formula, symmetry, case, theory, remark, result
indium bismuth telluride (InBiTe₂), R3m, "Cd-on-In substitution, sublattice concentration 1/7", HSE06, -, calculated energy gap between occupied and unoccupied states 0.000 eV
Ti₄Rh₅Al intermetallic, P4/mmm, "(110) facet, 4.1 Å thick", PBEsol, -, surface formation energy 2.16 J m⁻²
YPtGa₄ intermetallic, Cmcm, -, PBEsol, -, mean density of states in a window of roughly ±0.4 eV centred on EF 0.278 states/eV per atom; G_VRH 42.49 GPa; VRH-averaged elastic modulus E 112.0 GPa; VRH Poisson's ratio 0.317; polycrystalline longitudinal elastic wave velocity vl 4.261 km/s; polycrystalline transverse sound velocity 2.204 km/s
strontium bismuth oxide (SrBi₂O₄), R3̄m, "2D slab, 2-layer", r²SCAN+D3(BJ), -, energy of cleavage 0.33 J m⁻²
Ga₂AgAsSe₂, I4̄m2, "Ge-on-Ga substitution, sublattice concentration 1/10", SOGGA, -, calculated largest energy gap near the Fermi level 0.207 eV; calculated energy gap between occupied and unoccupied states 0.000 eV
barium gallium tin arsenide (Ba₂GaSnAs), P2₁/m, "(010) facet, 6.9 Å thick", HSE06, -, CBM depth below vacuum 3.32 eV
Sr2Ag2ZrS5, C2/m, "(010) surface, 3.9 Å film", HISS, doubtful: it includes the strain energy of another functional's geometry, surface formation energy 0.40 J m⁻²
SnPb₄SSe₄(100) surface, I4/m, 4.8 Å thick, HSE06, -, valence band maximum below the vacuum level 4.67 eV
SnHfGe₂O₈, Imm2, -, SG4, -, directionally averaged hole effective mass (harmonic mean) 1.565 m0
magnesium zinc oxide (Mg₂ZnO₃), Cmmm, "(010) facet, 12.7 Å thick", r²SCAN, -, CBM depth below vacuum 2.36 eV
hafnium zirconium platinum telluride (HfZrPtTe₆), P3m1, "neutral Te-site vacancy (site 4 of 6), supercell size: 36 atoms, reference: pure elements", LDA, doubtful: it includes the strain energy of another functional's geometry, E_f 1.90 eV
calcium magnesium selenide (CaMg₅Se₆), P31m, -, PET-MAD-S 1.6 (machine-learned potential), -, incompressibility 45 GPa
Ta3Mo, -, "(100) film, about 9 Å thick ({110} on the underlying cubic axes)", HISS, -, calculated bandgap 0.00 eV
La₃AuAg₃ intermetallic, Imm2, "(100) facet, 9.3 Å thick", r²SCAN, -, nearest-neighbor distance averaged over all atoms 2.937 Å; film thickness measured between the outermost atomic centers 7.779 Å; shortest interatomic distance 2.737 Å
Mg3ZnAl3, P63/m, "Hg substituting for Al, 1 in 12", r²SCAN, doubtful, mean density of states in a window of roughly ±0.4 eV centred on EF 0.336 states/eV per atom
Y2MnPt3Al4, P-4m2, "neutral Mn-on-Pt antisite (4-fold site), 30-atom cell, from the pure elements", MACE-MPA-0 (machine-learned potential), -, E_f 2.16 eV
Ni₂AuCuSn₄ intermetallic, P3̄m1, -, r²SCAN, -, ΔEf -0.15 eV per atom
strontium scandium titanium oxide (SrSc₂TiO₆), Pmn2₁, "Y-on-Sr substitution, sublattice concentration 1/4", r²SCAN, -, total magnetization of the cell 1 μ_B; largest atomic spin magnetic moment 0.670 μ_B
titanium molybdenum carbide (Ti₃MoC₃), Cmcm, -, HSE06, -, mean density of states in a window of roughly ±0.4 eV centred on EF 0.229 states/eV per atom
Sr2RhH5, I4mm, -, HSE06, -, V/N 13.8 Å³/atom
Ir₃Rh₅ intermetallic, Pmm2, "neutral Ir-site vacancy (site 1 of 2), 32-site supercell, μ_Rh at the Rh-rich limit", HSE06, doubtful: it includes the strain energy of another functional's geometry, E_f 2.26 eV
MgScIr₄Ga₂ intermetallic, P4/mmm, -, optB88-vdW, -, mean density of states in a window of roughly ±0.4 eV centred on EF 0.207 states/eV per atom
K2BaMnV2O8, P-3m1, "neutral K vacancy, 28-atom cell", r²SCAN, -, total magnetization of the cell 9 μ_B; largest atomic spin magnetic moment 4.259 μ_B
Pt₃PdNi₄ intermetallic, P4mm, "(110) facet, 9.5 Å thick", r²SCAN, -, surface formation energy 2.15 J m⁻²
titanium gallium oxide (Ti₆Ga₂O), Fm3̄m, "(111) facet, 18.5 Å thick", PBEsol, -, surface formation energy 2.41 J m⁻²
Mo2STe2Se, Pm, -, LDA, -, calculated bandgap 0.00 eV
zirconium nickel germanide (ZrNiGe), P4/nmm, "(001) facet, 12.8 Å thick", HSE06, doubtful: it includes the strain energy of another functional's geometry, surface formation energy 1.45 J m⁻²
BaIn6Al2, P4/mmm, -, r²SCAN, -, V/N 26.7 Å³/atom
PtInF6, P-1, "neutral H interstitial, 32-atom cell, from the pure elements", LDA, doubtful: it includes the strain energy of another functional's geometry, E_f -1.33 eV
RuCo6, R-3, "(10-11) surface, 8.3 Å film", PBEsol, -, surface formation energy 3.00 J m⁻²
K2AlF6, P-3m1, "(11-20) surface, 11.2 Å film", PBEsol, "doubtful: a missing or small moment may come from starting with too little spin, or none", calculated bandgap 0.00 eV
V₂MoPd intermetallic, P4/mmm, "(110) facet, 10.8 Å thick", HSE06, doubtful: it includes the strain energy of another functional's geometry, surface formation energy 2.20 J m⁻²